Simulation summary

With DFT (PBEsol), we obtain for LuCo2Ni [P4/mmm] a total magnetic moment per atom of 0.64 μB/atom.

Calculations on GaFe₄Sc₅ [P4/mmm, tetragonal] with vdW-DF2 yield a total magnetic moment per atom of 0.21 μB/atom.

Calculations on RhCuCo₄Ti₂ [P4/mmm, tetragonal] with DFT (PBEsol) yield a total magnetic moment per atom of 0.11 μB/atom.

With LDA+SOC, we obtain for RhNi4 [I4/mmm] (-2% biaxial strain in the (001) plane) a total magnetic moment per atom of 0.58 μB/atom.

Calculations on IrRuNb₂O₈ [Imm2, orthorhombic] (+1.5% biaxial strain in the (001) plane, other dimensions held) with hybrid DFT (HSE06) yield a total magnetic moment per atom of 0.08 μB/atom.

Calculations on Cu₅NiPt₄ [P4/mmm, tetragonal] (+2% biaxial strain in the (001) plane, other dimensions held) with TM yield a total magnetic moment per atom of 0.06 μB/atom.

Calculations on α-O (-1% uniaxial strain along [010]) with rev-vdW-DF2 (remark: doubtful: a reported test of magnetic order or of stability may not show what is said of it) yield a total magnetic moment per atom of 1.00 μB/atom.

Calculations on FeCo2NiPd [P-1] (P-1 order with 80% unlike pairs) with MS1 (remark: doubtful: the cells may be in different spin or electronic states, so their differences needn't come from the stated change) yield a total magnetic moment per atom of 1.52 μB/atom.

With hybrid DFT (HSE06), we obtain for CsDySe₂ [R3̄m, rhombohedral] a total magnetic moment per atom of 1.25 μB/atom.

Calculations on CuAs₂O₆ [P1̄, triclinic] (-1.6% uniaxial strain along [010]) with HSE06+D3 yield a total magnetic moment per atom of 0.11 μB/atom.

With OFR2, we obtain for Co₇W [Fm3̄m, cubic] a total magnetic moment per atom of 1.04 μB/atom.

Calculations on Cu₂CeLa₃O₈ [Amm2, orthorhombic] with BEEF-vdW yield a total magnetic moment per atom of 0.01 μB/atom.